Simulation summary

compound  space group  system  method  remark  theoretical band gap [eV]  experiment
In3Al2GaAs3Sb3  P31m  -  PBE0  -  1.26  -
Ba2MgAs2  Cmc2_1  -  SCAN+rVV10  -  1.19  -
BaSI  C2/m  -  HSE06  -  2.57  -
Ti3V2C5  -  thin (010)-oriented layer, thickness ≈ 8 Å, Zr substituted for the outermost Ti  HSE06  -  0.00  -
ZrNb2C2  Immm  (100)-oriented surface, 9.7 Å thick layer  HSE06  -  0.00  -
Zr2NbBi  P4/mmm  (110) surface, 15.5 Å film  HSE03  -  0.00  -
MnRhNiGa  F-43m  (110) surface, 4.2 Å film  HSE03  -  0.00  -
Cu5Al  -  thin (10-10)-oriented layer, t_film ≈ 8 Å, surface ∥ parent {11-20}_hex, Ru replacing the outermost Cu  r2SCAN  -  0.00  -
PbCuF4  C2/m  (100)-oriented surface, 11.7 Å thick layer  HSE06  -  3.76  -
Ti2NbIn  Fm-3m  -  OFR2  -  0.00  -
YInSe3  P2_1/m  (100)-oriented surface, 7.0 Å thick layer  PBEsol  -  1.93  -
W2S3Te  R3m  -  LDA  -  0.37  -
Nb3VSe8  Imm2  -  HSE12s  -  0.00  -
TiGeO4  C2/m  (100)-oriented surface, 4.7 Å thick layer  HSE06  -  3.58  -
GdCuAl4Ge2  C2/m  -  PBEsol  -  0.00  -
Nb2W  I4/mmm  (001)-oriented surface, 9.7 Å thick layer  HSE06  -  0.00  -
SrO (strontium monoxide)  P6_3/mmc  -  N12-SX  -  4.10  SrO (phase not stated): band gap = 5.7 eV (indirect, approximate)
LiYbCu2P2  P-3m1  (10-10)-oriented surface, 6.8 Å thick layer  PBEsol  -  0.00  -
Nb2In5  P4/mbm  (100)-oriented surface, 10.0 Å thick layer  HSE12s+SOC  -  0.00  -
TaWMo2  P4/mmm  (110)-oriented surface, 4.5 Å thick layer  LDA  -  0.00  -
CuGeSiP3  Cm  (010)-oriented surface, 3.7 Å thick layer  LDA  -  0.82  -
VRuGa  I4mm  (110)-oriented surface, 10.6 Å thick layer  r²SCAN+SOC  -  0.00  -
Hf3RuZn2  P4/mmm  (110)-oriented surface, 4.6 Å thick layer  PBEsol  -  0.00  -
Sc2MnGe2  P4/mbm  (100) surface, 9.8 Å film  r2SCAN  not the ground state  0.00  -
Hf2PSe2  R-3m  -  OFR2  -  0.00  -
MgLaIrSi2  I-4m2  (100)-oriented surface, 6.2 Å thick layer  HSE03  -  0.00  -
Li2CdSiTeSe3  Cm  -  PBEsol  -  1.38  -
Sr2SnSb2  P4/mbm  -  HSE06  -  0.00  -
SrPt2ZnGe  -  thin (100)-oriented layer, ~9 Å thick, indexed on the ordered crystal's axes, outermost Pt replaced by Ni  HSE06  -  0.00  -
Rh3CuZn2  -  thin (010)-oriented layer, ≈13-Å-thick layer, film plane {110} in the underlying cubic frame, outermost Cu exchanged for Au  HSEsol  -  0.00  -
SrCaRuCuZn6  Cm  -  HSE06  -  0.00  -
HfS2 (hafnium(IV) sulfide)  Fd-3m  (001)-oriented surface, 12.8 Å thick layer  r2SCAN  -  0.99  HfS2 (P-3m1): band gap = 1.96 eV (n-type)